## intermetallic Ti3CuAl2 (#10)
EAM (force field) results
GH: 32.71 GPa
VRH-averaged elastic modulus E: 88.43 GPa
Voigt-Reuss-Hill Poisson ratio ν_VRH: 0.352
aggregate compressional wave velocity VP: 5.711 km/s
isotropic aggregate VS: 2.730 km/s
Debye temperature from elastic wave velocities: 359.3 K

## intermetallic SrMg6In2 (#123)
MACE-MPA-0 (machine-learned potential) results
GH: 14.61 GPa
VRH-averaged elastic modulus E: 38.34 GPa
elastic constant C11: 47.23 GPa
elastic constant C12: 24.28 GPa
elastic constant C13: 30.04 GPa
elastic constant C33: 42.88 GPa

## Ca2NH (Fd-3m)
DFT-PBEsol results
GH: 43.31 GPa
VRH-averaged elastic modulus E: 104.5 GPa
elastic constant C11: 107.6 GPa
elastic constant C12: 34.97 GPa
elastic constant C44: 48.69 GPa
Voigt-Reuss-Hill Poisson ratio ν_VRH: 0.206

## intermetallic Co5Pt6Ni (#71)
EAM (force field) results
GH: 64.44 GPa
VRH-averaged elastic modulus E: 176.9 GPa
Voigt-Reuss-Hill Poisson ratio ν_VRH: 0.373
aggregate compressional wave velocity VP: 4.397 km/s
isotropic aggregate VS: 1.981 km/s
Debye temperature from elastic wave velocities: 284.0 K

## Ni7PtAl4 (Pm)
EAM (force field) results
GH: 31.49 GPa
VRH-averaged elastic modulus E: 85.71 GPa
maximum zone-centre vibrational frequency of the computational cell: 322.6 cm-1
mixing enthalpy with respect to Pnma Pt2Al and Pnma Ni2Al: -15.28 meV atom⁻¹
Voigt-Reuss-Hill Poisson ratio ν_VRH: 0.361
aggregate compressional wave velocity VP: 4.339 km/s

## palladium zirconium silicide (Pd2ZrSi2) (#139)
PET-OMat-S (machine-learned potential) results
GH: 56.57 GPa
VRH-averaged elastic modulus E: 151.6 GPa
Voigt-Reuss-Hill Poisson ratio ν_VRH: 0.340
aggregate compressional wave velocity VP: 5.581 km/s
isotropic aggregate VS: 2.748 km/s
Debye temperature from elastic wave velocities: 364.8 K

## intermetallic La2Rh2Bi (#127)
PET-OMAD-S (machine-learned potential) results
GH: 23.07 GPa
VRH-averaged elastic modulus E: 63.53 GPa
elastic constant C11: 107.8 GPa
elastic constant C12: 80.19 GPa
elastic constant C13: 72.44 GPa
elastic constant C33: 108.8 GPa

## vanadium tin oxide (V2SnO6) (#8)
MACE-MPA-0 (machine-learned potential) results
GH: 51.44 GPa
VRH-averaged elastic modulus E: 136.0 GPa
maximum zone-centre vibrational frequency of the computational cell: 710.2 cm-1
Voigt-Reuss-Hill Poisson ratio ν_VRH: 0.322
aggregate compressional wave velocity VP: 6.288 km/s
isotropic aggregate VS: 3.221 km/s

## intermetallic Y4Zn4AlPb (#83)
PET-OMat-S (machine-learned potential) results
GH: 32.77 GPa
VRH-averaged elastic modulus E: 83.59 GPa
maximum zone-centre vibrational frequency of the computational cell: 219.3 cm-1
mixing enthalpy with respect to P4/mbm Y2Zn2Pb and P4/mbm Y2Zn2Al: -7.772 meV atom⁻¹
Voigt-Reuss-Hill Poisson ratio ν_VRH: 0.276
aggregate compressional wave velocity VP: 4.117 km/s

## LiFeHfTiO6 (R3)
hybrid DFT (HSE06) results
GH: 65.51 GPa
VRH-averaged elastic modulus E: 171.5 GPa
elastic constant C11: 290.4 GPa
elastic constant C12: 133.9 GPa
elastic constant C13: 73.14 GPa
elastic constant C33: 231.2 GPa

## K2MgZrSeS3 (Pm)
DFT-PBEsol results
GH: 28.14 GPa
VRH-averaged elastic modulus E: 70.46 GPa
maximum zone-centre vibrational frequency of the computational cell: 314.2 cm-1
mixing enthalpy with respect to P2/m K2MgZrS4 and P2/m K2MgZrSe4: 1.385 meV atom⁻¹
Voigt-Reuss-Hill Poisson ratio ν_VRH: 0.252
aggregate compressional wave velocity VP: 5.080 km/s

## intermetallic Ag14MnAu (#2)
PET-OMat-S (machine-learned potential) results
GH: 22.87 GPa
VRH-averaged elastic modulus E: 63.11 GPa
maximum zone-centre vibrational frequency of the computational cell: 162.9 cm-1
mixing enthalpy with respect to C2/m Ag7Au and C2/m Ag7Mn: -8.874 meV atom⁻¹
Voigt-Reuss-Hill Poisson ratio ν_VRH: 0.380
aggregate compressional wave velocity VP: 3.381 km/s

## intermetallic Ti5Ni3 (#229)
DFT (r2SCAN) results
GH: 21.00 GPa
VRH-averaged elastic modulus E: 60.19 GPa
elastic constant C11: 196.7 GPa
elastic constant C12: 127.0 GPa
elastic constant C44: 14.76 GPa
Voigt-Reuss-Hill Poisson ratio ν_VRH: 0.433

## Ca3Y3AsP2S3 (Cm)
DFT-PBEsol results
GH: 47.93 GPa
VRH-averaged elastic modulus E: 116.9 GPa
maximum zone-centre vibrational frequency of the computational cell: 287.1 cm-1
mixing enthalpy with respect to R3m CaYAsS and R3m CaYPS: 1.067 meV atom⁻¹
Voigt-Reuss-Hill Poisson ratio ν_VRH: 0.219
aggregate compressional wave velocity VP: 5.948 km/s

## Co2IrMoSi3Ti2 (#6)
PET-OMat-S (machine-learned potential) results
GH: 96.54 GPa
VRH-averaged elastic modulus E: 250.3 GPa
maximum zone-centre vibrational frequency of the computational cell: 428.4 cm-1
mixing enthalpy with respect to Amm2 Ti2MoCo3Si3 and Amm2 Ti2MoIr3Si3: -3.932 meV atom⁻¹
Voigt-Reuss-Hill Poisson ratio ν_VRH: 0.297
aggregate compressional wave velocity VP: 6.437 km/s

## Ca3SiO (Pm-3m)
DFT-PBEsol results
GH: 54.09 GPa
VRH-averaged elastic modulus E: 127.2 GPa
elastic constant C11: 139.4 GPa
elastic constant C12: 28.36 GPa
elastic constant C44: 53.16 GPa
Voigt-Reuss-Hill Poisson ratio ν_VRH: 0.176

## copper rhenium cobalt silicide (Cu2ReCo3Si3) (#38)
MACE-MPA-0 (machine-learned potential) results
remark: doubtful: it relaxed to a cell whose proportions differ from the given one's by over 8%
GH: 55.76 GPa
VRH-averaged elastic modulus E: 152.4 GPa
maximum zone-centre vibrational frequency of the computational cell: 387.1 cm-1
Voigt-Reuss-Hill Poisson ratio ν_VRH: 0.367
aggregate compressional wave velocity VP: 5.385 km/s
isotropic aggregate VS: 2.469 km/s

## intermetallic CaY2Zn2 (#127)
PET-OMAD-S (machine-learned potential) results
GH: 15.46 GPa
VRH-averaged elastic modulus E: 41.73 GPa
elastic constant C11: 60.82 GPa
elastic constant C12: 36.17 GPa
elastic constant C13: 40.49 GPa
elastic constant C33: 59.80 GPa

## cesium chromium selenide (CsCrSe2) (#160)
DFT-PBEsol results
GH: 27.69 GPa
VRH-averaged elastic modulus E: 69.73 GPa
elastic constant C11: 83.63 GPa
elastic constant C12: 29.78 GPa
elastic constant C13: 27.95 GPa
elastic constant C33: 96.55 GPa

## ScMnSi (Pnma)
MACE-MPA-0 (machine-learned potential) results
GH: 51.75 GPa
VRH-averaged elastic modulus E: 129.8 GPa
Voigt-Reuss-Hill Poisson ratio ν_VRH: 0.254
aggregate compressional wave velocity VP: 5.902 km/s
isotropic aggregate VS: 3.390 km/s
Debye temperature from elastic wave velocities: 447.4 K

## HgS2SeZn2 (#156)
PET-MAD-S 1.6+D3(BJ) (machine-learned potential) results
GH: 22.21 GPa
VRH-averaged elastic modulus E: 59.76 GPa
elastic constant C11: 96.60 GPa
elastic constant C12: 46.47 GPa
elastic constant C13: 44.73 GPa
elastic constant C33: 117.2 GPa

## La4PPdSSe (#10)
PET-OMAD-S (machine-learned potential) results
GH: 25.84 GPa
VRH-averaged elastic modulus E: 69.54 GPa
maximum zone-centre vibrational frequency of the computational cell: 259.1 cm-1
mixing enthalpy with respect to P2/m La4PdPS2 and P2/m La4PdPSe2: -0.938 meV atom⁻¹
Voigt-Reuss-Hill Poisson ratio ν_VRH: 0.345
aggregate compressional wave velocity VP: 4.166 km/s

## intermetallic Ta2MoMnRu2 (#107)
MACE-MPA-0 (machine-learned potential) results
GH: 64.97 GPa
VRH-averaged elastic modulus E: 177.7 GPa
maximum zone-centre vibrational frequency of the computational cell: 267.6 cm-1
Voigt-Reuss-Hill Poisson ratio ν_VRH: 0.367
aggregate compressional wave velocity VP: 4.859 km/s
isotropic aggregate VS: 2.225 km/s

## intermetallic Ru2CuAl3 (#65)
MACE-MPA-0 (machine-learned potential) results
GH: 103.7 GPa
VRH-averaged elastic modulus E: 261.0 GPa
Voigt-Reuss-Hill Poisson ratio ν_VRH: 0.259
aggregate compressional wave velocity VP: 6.683 km/s
isotropic aggregate VS: 3.813 km/s
Debye temperature from elastic wave velocities: 530.5 K

## BiCdClS2 (#12)
PET-OMAD-S (machine-learned potential) results
GH: 20.70 GPa
VRH-averaged elastic modulus E: 53.49 GPa
Voigt-Reuss-Hill Poisson ratio ν_VRH: 0.292
aggregate compressional wave velocity VP: 3.426 km/s
isotropic aggregate VS: 1.856 km/s
Debye temperature from elastic wave velocities: 216.0 K

## intermetallic Co4PtNi (#25)
MACE-MPA-0 (machine-learned potential) results
GH: 99.37 GPa
VRH-averaged elastic modulus E: 256.9 GPa
Voigt-Reuss-Hill Poisson ratio ν_VRH: 0.293
aggregate compressional wave velocity VP: 5.456 km/s
isotropic aggregate VS: 2.952 km/s
Debye temperature from elastic wave velocities: 429.9 K

## Al2AsBP2 (#156)
PET-MAD-S 1.6 (machine-learned potential) results
GH: 60.26 GPa
VRH-averaged elastic modulus E: 148.8 GPa
elastic constant C11: 173.0 GPa
elastic constant C12: 50.45 GPa
elastic constant C13: 43.84 GPa
elastic constant C33: 221.7 GPa

## W4Cr5 (I4/mmm)
MACE-MPA-0 (machine-learned potential) results
GH: 115.7 GPa
VRH-averaged elastic modulus E: 307.1 GPa
elastic constant C11: 471.4 GPa
elastic constant C12: 194.2 GPa
elastic constant C13: 209.0 GPa
elastic constant C33: 497.2 GPa

## SiGeBi6O14 (C2)
SevenNet-l3i5 (machine-learned potential) results
GH: 39.00 GPa
VRH-averaged elastic modulus E: 106.0 GPa
maximum zone-centre vibrational frequency of the computational cell: 624.9 cm-1
Voigt-Reuss-Hill Poisson ratio ν_VRH: 0.359
aggregate compressional wave velocity VP: 4.536 km/s
isotropic aggregate VS: 2.127 km/s

## barium strontium platinum silicide (BaSrPtSi) (#160)
PET-MAD-S 1.6 (machine-learned potential) results
GH: 7.75 GPa
VRH-averaged elastic modulus E: 20.64 GPa
elastic constant C11: 62.56 GPa
elastic constant C12: 23.57 GPa
elastic constant C13: 2.32 GPa
elastic constant C33: 27.22 GPa

## KMo3Te3 (P63/m)
DFT-PBEsol results
GH: 19.16 GPa
VRH-averaged elastic modulus E: 47.71 GPa
elastic constant C11: 34.00 GPa
elastic constant C12: 14.47 GPa
elastic constant C13: 14.53 GPa
elastic constant C33: 192.5 GPa

## AsCuSSi (#160)
DFT-PBEsol results
GH: 42.35 GPa
VRH-averaged elastic modulus E: 109.2 GPa
elastic constant C11: 152.8 GPa
elastic constant C12: 64.14 GPa
elastic constant C13: 44.38 GPa
elastic constant C33: 167.9 GPa